Calculated properties

| compound | symmetry | theory | CIE L* | CIELAB red-green coordinate a* | b* value | C* (CIELAB color) |
|---|---|---|---|---|---|---|
| WC-type VN | P-6m2 | DFT-r2SCAN | 77 | 0.00 | -4 | 4 |
| intermetallic MgPdAu | P63/mmc, hexagonal | DFT-r2SCAN | 83 | 1 | 4 | 4 |
| ordered ScMg0.5Zn1.5 | P4/mmm, tetragonal | DFT-r2SCAN | 80 | 1 | 4 | 4 |
| intermetallic Ca2Pd2Zn15 | R-3m, rhombohedral | DFT-r2SCAN | 86 | 2 | 3 | 4 |
| intermetallic Ag3Zn4 | I4/mmm, tetragonal | DFT-r2SCAN | 87 | 0.00 | 1 | 1 |
| intermetallic BaHg | Pm-3m, cubic | DFT-r2SCAN | 84 | -2 | -3 | 3 |
| LaNi2Al | P63/mmc | DFT-r2SCAN | 79 | 1 | 4 | 4 |
| ZrGeAs | Pnma, orthorhombic | DFT-r2SCAN | 74 | -1 | -5 | 5 |
| intermetallic Mg5Pd2In5 | C2/m, monoclinic | DFT-r2SCAN | 90 | 0.00 | 2 | 2 |
| vanadium indium antimonide V6InSb | Pm-3, cubic | DFT-r2SCAN | 80 | -2 | 1 | 2 |
| intermetallic Sr3Zn2Ga3 | Cmcm, orthorhombic | DFT-r2SCAN | 78 | 0.00 | 5 | 5 |
| intermetallic Ga3Al11 | Immm, orthorhombic | DFT-r2SCAN | 94 | -1 | -1 | 1 |
| La4N3S | R-3m, rhombohedral | DFT-r2SCAN | 52 | -7 | -8 | 11 |
| intermetallic CaIn4 | C2/m, monoclinic | DFT-r2SCAN | 86 | 0.00 | -2 | 2 |
| intermetallic HfCrAl5 | P4/mmm, tetragonal | DFT-r2SCAN | 75 | 1 | 0.00 | 1 |
| intermetallic CuInGa | P4/nmm, tetragonal | DFT-r2SCAN | 90 | -5 | -4 | 7 |